At the LAK ΔSCF on r²SCAN geometries level, a Ga atom (with a share of the trapped electrons; neighbours O at 1.91, 1.92 and 1.95 Å; nearest metal In at 2.66 Å; 1.57 Å from the defect) at an O vacancy holding one H (charge -1; as H on metal; the missing O was bonded to 1 In and 2 Ga; nearest metals Ga at 1.6 Å, In at 1.7 Å, Ga at 2.2 Å, Ga at 3.3 Å and In at 3.4 Å) in amorphous In-Ga mixed oxide with a molar In-to-Ga ratio of 1:5 (remark: not checked against measurements; a learned potential made the glass; metals trap two of the electrons, and in HSE06 such forms are almost never as stable as charge +1; includes a lasting rearrangement of the glass; without the cell's charged background, about 0.2 eV higher per unit of positive charge) shows a XPS chemical shift ΔEb of the Ga 2p level relative to its mean in the defect-free film of -0.49 eV.
At the r2SCAN meta-GGA level, the vacancy-vacancy pair (V(O)–V(O)) in wurtzite BeO (P63mc) (in the q = -2 charge state) (remark: such values missed their lab check) shows an initial-state O 1s core-level binding energy shift relative to the pristine crystal for an atom 5.7 Å from the defect center of -2.17 eV.
According to ωB97X-D3(BJ), gaseous BMe2(dmae) (name: (2-dimethylaminoethoxy)dimethylborane) has a shortest B–C bond length (central atom to ligand) of 1.608 angstrom, a longest B(center)–C(ligand) distance of 1.623 angstrom, a B–O distance of 1.467 angstrom, a B–N distance of 1.730 angstrom, a carbon–boron–carbon angle of 114 ° and a minimum C-B-N angle of 108 °.
At the PBE0-D3(BJ)/SMD//B3LYP-D4 level, the aqueous cleavage of the Si-N bond of Si(OH)F2-NHSiH3 (a cluster model of silicon nitride) by H2F3⁻ (3 further explicit waters, etchant at 1 mol/L, associative path) (remark: this method missed its lab check; the change with temperature is unreliable; ωB97M-V's Si-N barriers are far below those from measured etch rates) shows a base-10 logarithm of the per-bond Eyring rate in s⁻¹ at 80 °C and an etchant concentration of 1 mol L⁻¹ of 6.5.
According to rev-vdW-DF2, the loss of one H atom from adsorbed CH2CHCHCH to the Ir(100) surface, leaving CH2CHCCH* and H* (remark: this method missed its lab check) has a forward barrier Ea,fwd, referenced to the adsorbed reactant of 0.36 eV.
According to ωB97X-D3(BJ), gaseous Cu(acac)(C2Me2) (name: (acetylacetonato)(2-butyne)copper) has a Hirshfeld atomic charge of Cu of 0.43 e, a sum of Hirshfeld atomic charges over the acetylacetonate ligand of -0.43 e and a Hirshfeld charge on the 2-butyne ligand of 0.01 e.
According to r2SCAN meta-GGA, Ag interstitial in a-GeSe2 (net charge +1, mean of per-cell minimum-energy sites) (remark: this method missed its lab check; a learned potential made the glass; the guest binds to a flaw of the glass in some cells) has a distance from Ag to its nearest neighbor of 2.57 angstrom.
According to ωB97M-V/C-PCM//B3LYP-D4, the aqueous cleavage of the In-N bond of In(NH2)2(NH3)-NHIn(NH2)2(NH3) (a cluster model of InN) by HCl (3 further explicit waters, etchant at 1 mol/L, its parts already together, a path on which the metal first binds the new group) (remark: this method missed its lab check; the change with temperature is unreliable; the metal has fewer neighbors than in many solids, so may react far more easily than its film; the metal may hold too few waters; ωB97M-V's barriers on metals are below measured ones; forms with a further bridge, which can be much lower, were left out) has a base-10 logarithm of the per-bond Eyring rate in s⁻¹ at 80 °C and a pre-associated etchant concentration of 1 mol L⁻¹ of 2.4.
According to r2SCAN meta-GGA, O at a vacancy of Ni near Ni on Al's site in orthorhombic Ni5Al3 (Cmmm) (replacing one 4j Al atom, with the a axis shorter than b) (remark: probably only metastable against splitting into two defects) has a Δr(O, nearest ideal Ni site) of 1.18 angstrom.
According to r2SCAN meta-GGA, interstitial C near the SiO2/4H-SiC interfaces on both polar faces (model 3) (a-SiO2 on 4H-SiC(000-1) (carbon face), 0.6 Å from interface 2 into the amorphous layer, 1 C + 1 O neighbours for q = +2, 1 C + 1 H + 1 O + 1 Si neighbours for q = -2) (remark: one site in one model; one charge is only metastable; includes a wider rearrangement of the stack; a charge may be bound only by the small cell; the same calculation in HSE06 missed its lab check) has a 0/-1 trap level above the valence band edge of 4H-SiC of 3.09 eV.
According to r2SCAN meta-GGA, fcc Cu Σ27 (115)[1-10] STGB with Ta (GB solute coverage = 1.0 atoms nm⁻²) (remark: this method missed its lab check; may depend on the cell's size) has an impurity segregation energy at its preferred segregation site, relative to its preferred site in bulk copper (negative if bound) of -0.57 eV.
At the HSE06 ΔSCF level, an O atom (bonded to 2 Si at 1.62 to 1.65 Å with an angle of 132°; 3.1 Å from the defect's centre; 1.5 Å into the amorphous SiO2 from the interface) at a Si dangling bond (backed by two Si and one Ge, a centre of the Pb family) (charge 0; spin moment 1 μB; 0.9 Å into the Si0.5Ge0.5 from the interface) in a stack of SiO2 on Si0.5Ge0.5(001) biaxially strained to the Si lattice constant (remark: atoms' shifts narrowly missed their lab check; one small model of the interface; the alloy is an ordered stand-in; the mean of any spin-split line) shows an O 1s CLS vs. mean BE inside defect-free a-SiO2 of -0.87 eV.